[PBEsol on HSE06 geometries] a-HfO2-coated a-Al2O3, mean line of the regular Al atoms inside the amorphous Al2O3 in a stack (remark: one small model of the interface; the frozen core made Al's shifts 12% off in test molecules): standard deviation over atoms of the initial-state Al 2p shift = 0.25 eV
[PBEsol on HSE06 geometries] Al2O3 on GaN(0001), mean line of the regular Al atoms inside the amorphous Al2O3 in a stack (remark: one small model of the interface; the glass has partly ordered; the frozen core made Al's shifts 12% off in test molecules): standard deviation over atoms of the initial-state Al 2p shift = 0.35 eV
[PBEsol on HSE06 geometries] pseudomorphic Al0.25Ga0.75As/GaAs(001), mean line of the regular Al atoms inside the Al0.25Ga0.75As in a stack (remark: one small model of the interface; the alloy is an ordered stand-in; the frozen core made Al's shifts 12% off in test molecules): standard deviation over atoms of the initial-state Al 2p shift = 0.00 eV
[PBEsol on HSE06+D3(BJ) geometries] Al2O3 (amorphous) on MoS2 (monolayer), mean line of the regular Al atoms inside the amorphous Al2O3 in a stack (remark: one small model of the interface; the frozen core made Al's shifts 12% off in test molecules): standard deviation over atoms of the initial-state Al 2p shift = 0.37 eV
[PBEsol on HSE06 geometries] Al2O3/SiO2 bilayer on (001) silicon, mean line of the regular Al atoms inside the amorphous Al2O3 in a stack (remark: one small model of the interface; the frozen core made Al's shifts 12% off in test molecules): standard deviation over atoms of the initial-state Al 2p shift = 0.37 eV
[PBEsol on r²SCAN geometries] amorphous Al2O3 between Pt(111) electrodes, mean line of the regular Al atoms 3 to 5.5 Å from the metal in the amorphous Al2O3 in a stack (remark: one small model of the interface; the frozen core made Al's shifts 12% off in test molecules): standard deviation over atoms of the initial-state Al 2p shift = 0.40 eV
[PBEsol on HSE06 geometries] Al2O3 on (0001) 4H-SiC, mean line of the regular Al atoms inside the amorphous Al2O3 in a stack (remark: one small model of the interface; the frozen core made Al's shifts 12% off in test molecules): standard deviation over atoms of the initial-state Al 2p shift = 0.41 eV
[PBEsol on HSE06 geometries] o-Hf0.5Zr0.5O2(100) on a-Al2O3, mean line of the regular Al atoms inside the amorphous Al2O3 in a stack (remark: one small model of the interface; the alloy is an ordered stand-in; the frozen core made Al's shifts 12% off in test molecules): standard deviation over atoms of the initial-state Al 2p shift = 0.30 eV
[PBEsol on HSE06 geometries] Al2O3 film on the Ge(001) substrate, mean line of the regular Al atoms inside the amorphous Al2O3 in a stack (remark: one small model of the interface; the frozen core made Al's shifts 12% off in test molecules): standard deviation over atoms of the initial-state Al 2p shift = 0.36 eV